Q: What does r²SCAN give for N migration by the interstitial mechanism in Ni2Al3 [P-3m1] (at the highest saddle for diffusion in three dimensions, N next to 2 Ni and 4 Al)?
A: The Bader charge on N is -2.15 e and the N Bader volume is 12.7 Å3.

Q: What does optB88-vdW//rev-vdW-DF2 give for the reaction RhO(acac)* → RhO* + acac* on Rh(100) (acac: acetylacetonate) (remark: the same calculation in rev-vdW-DF2 missed its lab check)?
A: The Ea from the adsorbed reactant is 0.75 eV.

Q: What does rev-vdW-DF2 give for an ordered monolayer of the phosphonic acid C12H11O3P (R-PO(OH)2 → RPO3H* + ½ H2, R = biphenyl-4-yl) on adsorbate-free Ni(111) surface (remark: this kind of calculation missed its lab check)?
A: The packing density with the lowest energy per molecule among 3.21, 3.85 and 4.81 is 3.85 molecules/nm².

Q: What does HISS give for N_O defect near the interface between amorphous SiO2 and the amorphous InGaZnO4 beneath it (2.5 Å into the amorphous InGaZnO4 from interface 1, at a site bonded to 1 Ga + 1 In + 1 Zn, Fermi level at the VBM of amorphous InGaZnO4, against N2 molecules and O2 molecules) (remark: one site in one model; a nearby site is lower; a lower state of another sort isn't counted; includes a wider rearrangement of the stack; not converged with the cell's size; not checked against measurements)?
A: The E^f (q = +3) is -1.62 eV.

Q: What does LAK on r²SCAN geometries give for an O atom (bonded to 4 In; 3.67 Å from the defect) at an O vacancy with one H 4.1 Å away (charge -1; as H on metal; the missing O was bonded to 2 Ga and 1 Zn; the metals nearest to the vacant site are In at 2.0 Å, In at 2.1 Å, In at 2.4 Å, Ga at 2.8 Å and Ga at 3.5 Å) in amorphous InGaZnO4 (remark: such values missed their lab check; a learned potential made the glass; it may ionize in a larger cell; metals trap two of the electrons, and in HSE06 such forms are almost never as stable as charge +1)?
A: The ¹⁷O quadrupole coupling constant (C_Q) is -1.06 MHz.

Task: estimate the LC-ωPBE result for a Ga dangling bond (back-bonds to two As and one O) near Al2O3 on In0.5Ga0.5As(001) with a cation-terminated surface (0.5 Å into the In0.5Ga0.5As from interface 1, the upper cation-terminated (001) face of In0.5Ga0.5As against Al2O3, total charge 0, reaction: Ga• + HF → Ga-F + H) (remark: one path at one site in one model; the released atom ends up bonded, not free; an end point may not be fully relaxed; the path dips below its start; the reactants have a lower arrangement; not checked against measurements).
Answer: initial-state energy relative to the isolated neutral dangling bond and gas-phase HF -0.28 eV

Q: What does PBE0-D3(BJ)//ωB97X-D3(BJ) give for the gas-phase ion-pair formation e⁻ + Rh(iPr-amd)(C2H4) → Rh(C2H4)⁺ + iPr-amd⁻ + e⁻ (iPr-amd: N,N'-diisopropylacetamidinato) (remark: not checked against measurements)?
A: The thermochemical threshold at 0 K is 8.43 eV.

Q: What does r²SCAN ΔSCF on r²SCAN+rVV10 geometries give for a Cl atom (in Cl3Zr; bonded to Zr; one of 3 alike) of reacted ZrCl4 (split into Cl3Zr (on O) and Cl (with no bond to the surface)) on (111) face of silicon in which each topmost atom carries one OH (adsorbate coverage of 0.87 per nm²) (remark: not checked against measurements; an idealized termination; other products may be lower)?
A: The chemical shift ΔEb of the chlorine 2p3/2 binding energy relative to chlorine bonded to zirconium in ZrCl4 vapour is -2.86 eV, the initial-state contribution to the chlorine 2p3/2 chemical shift from chlorine bonded to zirconium in ZrCl4 vapour is -1.57 eV and the final-state contribution to the Cl 2p3/2 core-level shift relative to Cl bonded to Zr in gas-phase ZrCl4 is -1.29 eV.

Q: What does harmonic transition-state theory on r²SCAN+rVV10//rev-vdW-DF2 give for the reaction CH3OH* → CH3O* + H* on Mo(110) precovered with 8.9 Cl per nm² (1.12 nm² cell) (remark: the same calculation in rev-vdW-DF2 missed its lab check on clean surfaces' barriers; the layer rearranges into a higher form than its reference, and a lower one may exist)?
A: The log10 of the reverse rate coefficient in s⁻¹ per surface site at 300 °C, for unit coverages of the reacting species is -0.9.

Task: estimate the HSE06 result for a single Cl atom adsorbed on free-standing monolayer 2H-MoS2 under −2% biaxial strain (remark: not checked against measurements).
Answer: binding energy of the free neutral atom to the sheet (positive if bound) 0.52 eV

Q: What does r²SCAN+rVV10 give for one Ne atom in glassy Al3O3N (at one cell's bottleneck, in a ring of 5 Al, 1 N and 4 O atoms, centred 1.07 Å from the nearest atom of the undisturbed glass, closest contact Ne to Al 2.10 Å, at the transition state) (remark: a learned potential made the glass; bonds of the glass change)?
A: The Bader charge on Ne is -0.09 e, the Δr_max of the host atoms is 1.32 Å and the glass-network distortion energy ΔE_dist is 1.46 eV.

Q: What does r²SCAN give for the N_O-H_i complex in α-tin monoxide (charge 0, C1 but nearly Cs symmetry, atom: the defect's N, with 1 H and 3 Sn as neighbours)?
A: The highest single-atom vibrational wavenumber with all other atoms frozen is 915 cm^-1, the single-atom vibrational frequency along the axis of intermediate stiffness with all other atoms frozen is 515 cm^-1 and the lowest vibrational wavenumber from the single-atom partial Hessian (all other atoms frozen) is 493 cm^-1.

Task: estimate the PBE0-D3(BJ)/SMD//B3LYP-D4 result for the breaking of the silicon–silicon bond in SiH3-SiH3 (a molecular model of silicon) by the HF2⁻ ion in water (no additional explicit waters, 1 M etchant, associative pathway) (remark: this method missed its lab check; the change with temperature is unreliable; B3LYP-D4 and ωB97M-V disagree, so the saddle may be misplaced; with so few waters the barrier may be far off).
Answer: log10 of the Eyring rate constant per bond (s⁻¹) at 80 °C and 1 M etchant 0.9

Q: What does r²SCAN+rVV10 give for non-polar orthorhombic (Pbcn) HfO2 with Sc on 3.12% of the cation sites and V on 3.12% of the cation sites (stress-free, one quasi-random Hf30ScVO64 cell)?
A: The average QTAIM atomic charge of Sc is 2.14 e, the average QTAIM atomic charge of Hf is 2.74 e, the average QTAIM atomic charge of V is 2.39 e and the average QTAIM atomic charge of O is -1.35 e.

Task: estimate the r²SCAN result for Ag_Ti in ordered PbZr0.5Ti0.5O3 [R3m, no. 160] (remark: this charge state isn't settled).
Answer: shortest Ag–O bond length, q = -1 2.12 Å and off-center displacement of Ag (charge state -1) 0.09 Å

Task: estimate the HSE06 result for the La_Zr-La_Zr complex in ordered Hf0.5Zr0.5O2 [Pc, no. 7] (polar orthorhombic phase, Hf and Zr in alternate (001) planes, charge -1, spin 1/2, about C1 symmetry, nucleus: O with 1 O at 2.06 Å, 2 Hf at 2.17 to 2.36 Å and 2 Zr at 2.23 to 2.27 Å, 2.06 Å from the atom with the most spin) (remark: this charge is never the stable one).
Answer: ¹⁷O isotropic hyperfine coupling constant -77.7 MHz, ¹⁷O anisotropic HFCC A_aniso (A∥ = A_iso + 2A_aniso) -66.1 MHz, nuclear quadrupole coupling constant of ¹⁷O -6.35 MHz, η 0.22, site spin magnetisation (Voronoi-cell integration) 0.404 electrons and s-orbital spin population in the atom's PAW sphere 0.012 electrons